Calculations on an O atom (bonded to 1 Ga and 2 Zn at 1.86 to 1.98 Å) in a-InGaZnO4 (cooling rate 3 K/ps) (defect-free, quenched sample 7) with LAK on r2SCAN geometries (remark: such values missed their lab check; a learned potential made the glass) yield a C_Q(¹⁷O) of 4.17 MHz.